Computed values

S23Zn24 (Cm) / DFT (r2SCAN) / magnetic moment 0.00 μB/atom
IrOsS2SbTe (P21) / r2SCAN+rVV10 / magnetic moment 0.00 μB/atom
N11O7ScTi4Zn12Zr (Pm) / hybrid DFT (HSE06) / magnetic moment 0.00 μB/atom
Na2Ba4C12H7 (P-3m1) / DFT (r2SCAN) / magnetic moment 0.00 μB/atom